When interstitial Ti in diamond cubic Si [Fd-3m] (charge +1, spin 3/2, about Td symmetry, nucleus: Si with 4 Si at 2.33 to 2.36 Å, 4.8 Å from the atom with the most spin, mean of 4 alike) is calculated with HSE06 (remark: the isotropic part lacks core polarization), the ²⁹Si isotropic hyperfine coupling constant is -9.17 MHz and the b(²⁹Si) (A∥ = a + 2b) is -0.26 MHz.
We ran r2SCAN on N-doped tetragonal (P42/nmc) HfO2 with N on 3.12% of anion sites and charge-compensating O vacancies on 1.56% of O sites (Hf32O61N2 supercell, zero stress) (remark: the same calculation in r2SCAN+rVV10 missed its lab check; the tetragonal cell is distorted, and is tetragonal only on average) and found that its E − E_Pca2_1 is 59.5 meV per formula unit.
When cubic Ni2Zn3Si [Fd-3m] (DFT-r2SCAN optimised crystal structure) is calculated with PBEsol + Boltzmann transport with a constant mean free path (remark: the same calculation in r2SCAN missed its lab check), the 295 K Hall concentration (unsigned, from the mean Hall coefficient) is 2.85 ×10²² cm⁻³ and the ratio of Hall mobility to mean free path (in nm) at 295 K is 1.73 cm²/Vs.
We ran HSE06 on a Vac_Zn center in monoclinic indium gallium zinc oxide [P2/m] (Ga and Zn ordered in rows, charge -1, spin 1/2, about Cs symmetry, nucleus: In with 6 O at 2.13 to 2.23 Å, 2.21 Å from the atom with the most spin, mean of 2 alike) (remark: this charge is never the stable one; the isotropic part lacks core polarization) and found that its principal ¹¹⁵In hyperfine coupling constant of smallest magnitude is -170 MHz, its A(¹¹⁵In) principal value (second largest in magnitude) is -173 MHz and its ¹¹⁵In HFC tensor principal value of greatest magnitude is -175 MHz.
We ran r2SCAN on an O atom (bonded to 2 In and 1 Zn; 2.79 Å from the defect) at interstitial H (charge -1; as H on metal; nearest metals Zn at 1.6 Å, Zn at 1.7 Å, In at 2.6 Å, In at 2.7 Å and In at 3.5 Å) in a-In–Ga–Zn–O with cation ratio In:Ga:Zn = 3:1:1 (remark: not checked against measurements; a learned potential made the glass; usually not the lowest form at this charge; includes a lasting rearrangement of the glass; without the cell's charged background, about 0.2 eV higher per unit of positive charge; with the core hole its sign may differ) and found that its initial-state O 1s core-level binding energy shift relative to the O average in the defect-free film is -0.17 eV and its initial-state O 1s core-level binding energy shift relative to the same atom in the defect-free structure is -0.06 eV.
We ran RPBE//rev-vdW-DF2 on the reaction SiHBr2* → SiHBr* + Br* on Si-terminated ZrSi2(021) (axes c < a < b) (remark: not checked against measurements) and found that its surface reaction energy ΔE, each adsorbate in its own cell is -0.67 eV.
We ran optB88-vdW//rev-vdW-DF2 on BH2OC(CH3)(CHC(CH3)(O))* → BHOC(CH3)(CHC(CH3)(O))* + H* on Rh(211) (remark: the same calculation in rev-vdW-DF2 missed its lab check) and found that its transition-state energy relative to the adsorbed reactant is 0.24 eV and its saddle-point energy with respect to the gaseous reactant is -2.20 eV.
We ran rev-vdW-DF2//r²SCAN+rVV10 on TiCl4 on hydroxyl-covered β-Ga2O3(010), terminal OH density 5.8 nm⁻², bridging OH density 5.8 nm⁻² (molecular adsorption, coverage 0.73 nm⁻²) (remark: not checked against measurements) and found that its electronic adsorption energy ΔE_ads, exothermic negative is -1.52 eV.
We ran HSE06 on r²SCAN geometries on a Zn atom (bonded to 4 O; 2.86 Å from the defect) at interstitial H (charge -1; as a hydroxyl; nearest metals Zn at 2.6 Å, In at 2.7 Å, In at 2.7 Å, Zn at 2.9 Å and In at 2.9 Å) in a-In–Ga–Zn–O with cation ratio In:Ga:Zn = 2:1:2 (remark: such values missed their lab check; a learned potential made the glass; it may ionize in a larger cell; metals trap two of the electrons, and in HSE06 such forms are almost never as stable as charge +1) and found that its ⁶⁷Zn NQCC (C_Q) is -23.8 MHz.
When the gas-phase reaction WCl6 + NH3 → WCl5(NH2) + HCl is calculated with transition-state theory on ωB97M-V//PBE0-D3(BJ) (remark: not checked against measurements; the barrier from the reactants' complex may be much higher), the log10(k_obs/s⁻¹) under pseudo-first-order conditions, 100 Pa co-reactant, 200 °C is -5.3, the log10(k_obs/s⁻¹) under pseudo-first-order conditions, 100 Pa co-reactant, 300 °C is -3.8 and the log10(k_obs/s⁻¹) under pseudo-first-order conditions, 100 Pa co-reactant, 400 °C is -2.8.
We ran rev-vdW-DF2//r²SCAN+rVV10 on the reaction OH* + EtSH → SEt* + H2O (surface group's replacement) on hydroxylated hexagonal-phase La2O3 (0001) (OH coverage = 10.0 nm⁻²) (1.20 nm² surface cell) (remark: not checked against measurements; a barrierless path may exist; a higher saddle may lie on the way; a lower path may exist; the product isn't quite the equation's; the saddle covers only a later part of the step) and found that its activation energy from an intermediate is 0.08 eV, its ΔE_TS with reactants at infinite separation as reference is -0.67 eV, its reverse reaction barrier measured from an intermediate is 0.05 eV and its effective energy barrier including the desorption step (largest climb from any state to any later state) is 0.60 eV.
When gaseous Cu2(C9H19N2O)2 in the saturated vapor over solid Cu2(C9H19N2O)2 (C9H19N2O has SMILES CCOC(=NC(C)C)[N-]C(C)C) (molecular crystal, space group P21/c, Z = 2 in the primitive cell) is calculated with rev-vdW-DF2 (remark: this method missed its lab check on differences between like compounds; melting and decomposition are ignored; this method overstates metal-organics' vapor pressures, on average over tenfold; a very soft mode may overstate the entropy and pressure; this functional's sublimation energies depend on the pseudopotentials), the molar fraction at a saturation vapour pressure of 1 Torr is 1.
When the band of the bend of OH bonded to Si (the higher in wavenumber of 2 such; one mode per cell) at the reacting site before the step O-SiH2I* + H2O → O-SiH2(OH)* + HI (earlier: SiH2I2 binds at O-H and loses I as HI) on alpha-cristobalite SiO2 (101) surface carrying 4.9 × 10¹⁴ single silanols/cm² (cell area 1.6 nm²) is calculated with rev-vdW-DF2 (remark: not checked against measurements), the infrared intensity per cell for polarization perpendicular to the surface is 61 km/mol.
We ran ωB97M-V//ωB97X-D3(BJ) on the gas-phase dissociation Rh(acac)⁺ → Rh + acac⁺ (rearranged) (acac: acetylacetonato) (remark: not checked against measurements; a ground state's spin is unsure; an atom's spin-orbit lowering may be too small) and found that its dissociation energy at 0 K is 4.76 eV.
When the Si3≡Si• center with its central Si replaced by N near the interface between HfO2 and Si(001) (at a depth of 0.6 Å in Si, measured from interface 1 between its upper (001) face and HfO2) is calculated with HSE06 (remark: one site in one model; this method missed its lab check), the A_iso(29Si) of the atom with the highest spin population, q = -1 is -258.7 MHz.
When the reaction SiMe3Cl → SiC3H9* + Cl* (SiMe3Cl = chlorotrimethylsilane) on bare (110) face of molybdenum (1.12 nm² periodic slab, gas held at 10 Pa) is calculated with transition-state theory on optB88-vdW//r²SCAN+rVV10 (remark: r2SCAN+rVV10 missed its lab check on sticking probabilities; with estimated vibrations), the log10 of the net rate per site in s⁻¹ at 150 °C, ignoring competing reactions is 3.6, the log10 of the net rate per site in s⁻¹ at 250 °C, ignoring competing reactions is 3.0, the log10 of the net rate per site in s⁻¹ at 350 °C, ignoring competing reactions is 2.6 and the log10 of the net rate per site in s⁻¹ at 450 °C, ignoring competing reactions is 1.8.
When Si substituting for Ni at the (011) twin boundary in MnP-type NiSi (1.51 solute atoms per nm²) is calculated with PBEsol + Landauer transport (remark: the same calculation in r2SCAN missed its lab check on pure metals' clean boundaries; may not be converged), the increase in resistance-area product over the clean boundary is 0.010 fΩ m², the specific resistance is 1.79 fΩ m², the mean electron reflection probability is 50.5 % and the Landauer conductance per unit area is 0.2825 ×10¹⁵ S/m².
When the etch step *Al + *NH2 + HF(g) → *Al-F + NH3(g) (HF turning NH2 into NH3) on AlN(10-10), with one NH2 on each top Al and one H on each top N (0.93 nm² cell) is calculated with RPBE//r²SCAN+rVV10 (remark: not checked against measurements), the overall reaction energy (isolated reactants to isolated products) is -1.57 eV, the adsorbed product complex energy with respect to the isolated reactants is -1.53 eV and the desorption energy of the gas-phase product is -0.04 eV.
We ran r²SCAN+rVV10 on a single H atom adsorbed on Cu(100) (remark: not checked against measurements) and found that its adsorption energy relative to the free atom (negative = bound) is -2.625 eV.
When the gas-phase reaction SeH(NMe2) → Se + HNMe2 is calculated with r²SCAN-D4//PBE0-D3(BJ) (remark: not checked against measurements; the saddle lies below the separated products; the products need a change of spin), the single-step enthalpy barrier at 298 K is 127.1 kJ mol⁻¹.
We ran rev-vdW-DF2 on MoCl2 adsorbate on the silicon-terminated (112) face of tetragonal-phase MoSi2 and found that its q_Bader(ads) is -0.98 e, its ΔΦ upon adsorption (1 adsorbate per 1.24 nm²) is 0.24 eV and its largest harmonic frequency of the adsorbed species is 295 cm⁻¹.
When the gas-phase dissociation AlCl(NCO)⁻ → Al(NCO) + Cl⁻ is calculated with ωB97M-V//ωB97X-D3(BJ) (remark: not checked against measurements), the dissociation energy at 0 K is 1.76 eV.
When the aqueous conversion of [TiO(H2O)5]²⁺ (octahedral, singlet) to [Ti(OH)2(H2O)4]²⁺ (octahedral, singlet) (H₂O(l) used to balance the equation) is calculated with LC-ωPBE-D3(BJ)/SMD//B3LYP-D4 with no outer waters (remark: not checked against measurements), the ΔG°(25 °C) is 15.5 kJ mol⁻¹.
We ran ωB97M(2) with measured sublimation enthalpies and rev-vdW-DF2's formation energy of the solid on the reaction Ti(C6H6)2(g) + AlH3(N(CH3)3)(g) → TiAl(s) + 11/6 C6H6(g) + N(CH3)3(g) + CH4(g) (remark: the same calculation in ωB97M-V missed its lab check) and found that its ΔH_rxn(298 K) is -1.63 eV.
When O-assisted acetylacetonate decomposition (acac* + O* → CH3C(O)CHC(CH2)O* + OH*) on Co(0001) (acac: acetylacetonate) is calculated with rev-vdW-DF2 (remark: not checked against measurements), the surface reaction energy ΔE, each adsorbate in its own cell is 0.19 eV.
We ran r2SCAN on orthorhombic Ca2MgPt2 [Immm] (relaxed using the r2SCAN functional, a the shortest axis and c the longest) and found that its product of bulk resistivity and electron mean free path for current along a, with constant mean free path is 13.1 ×10⁻¹⁶ Ω m², its resistivity–mean free path product for transport along b, constant-λ approximation is 12.8 ×10⁻¹⁶ Ω m², its c-axis ρ₀λ figure of merit in the constant-mean-free-path approximation is 20.2 ×10⁻¹⁶ Ω m² and its ratio λ/⟨σ⟩ of mean free path to direction-averaged conductivity (constant λ) is 14.7 ×10⁻¹⁶ Ω m².
When a S_Si center in 4H-carborundum [P63mc] (k configuration on the Si sublattice, M(q = +2) = 0 μ_B, M(q = +1) = 1 μ_B) is calculated with HISS (remark: the same atoms are lower as another defect; from an extrapolated curve; such values missed their lab check), the E_rel (q = +1, from the q = +2 geometry) is 1.23 eV and the Huang–Rhys factor for lattice relaxation after the charge-state change +2 → +1, evaluated in charge state +1 is 24.
When interstitial F in amorphous In-Ga-Zn oxide (In:Ga:Zn = 1:4:1) (charge -1, as a fluoride ion, with F bonded to Ga at 1.84 Å, Zn at 2.44 Å) is calculated with r2SCAN (remark: a learned potential made the glass), the wavenumber of the highest harmonic normal mode of the defect in a frozen host is 495 cm⁻¹ and the QTAIM charge of that F atom is -0.80 e.
We ran ωB97M-V/C-PCM//B3LYP-D4 on the aqueous cleavage of the Sb-O bond of Sb(OH)2-OSb(OH)2 (a cluster model of the native oxide of a III-V compound of Sb) by acid hydrolysis with H3O⁺ (associative attack at 1 molar etchant, with 3 more water molecules included explicitly) (remark: this method missed its lab check; the change with temperature is unreliable; probably too high, as the hydronium must stay beside the bond) and found that its base-10 logarithm of the per-bond Eyring rate in s⁻¹ at 80 °C and an etchant concentration of 1 mol L⁻¹ is 6.1 and its base-10 logarithm of the per-bond Eyring rate in s⁻¹ at 160 °C and an etchant concentration of 1 mol L⁻¹ is 5.4.
When a C atom (in CO; bonded to O, and to 3 W of the surface) of the adsorbed product of the step Mo(CO)6 → Mo(CO)5* + CO* on adsorbate-free W (110) facet (adsorbate coverage of 0.88 per nm²) is calculated with r²SCAN ΔSCF on r²SCAN+rVV10 geometries (remark: not checked against measurements; the product may have lower forms), the C 1s core-level shift (work function of the adsorbate-free surface added) with respect to C bound to O and Mo in gaseous molybdenum hexacarbonyl is -3.84 eV, the initial-state part of the C 1s shift (relative to C bonded to O and Mo in gaseous hexacarbonylmolybdenum, after adding the adsorbate-free surface's work function) is -0.43 eV and the final-state (screening) part of the C 1s shift (relative to C bonded to O and Mo in gaseous hexacarbonylmolybdenum, after adding the adsorbate-free surface's work function) is -3.41 eV.
When the reaction SiClF* → SiCl* + F* on Co/Si-terminated CoSi(100) is calculated with optB88-vdW//rev-vdW-DF2 (remark: the same calculation in rev-vdW-DF2 missed its lab check), the transition-state energy relative to the adsorbed reactant is 0.65 eV.
We ran scalar-relativistic ωB97M-V on an isolated system of one neutral aluminum atom and one neutral tin atom (head-on impact, CM-frame energies, lowest electronic state obtained) (remark: not checked against measurements; the basis may hold a barely bound electron too tightly) and found that its distance of closest approach at 3000 eV is 0.3625 angstrom.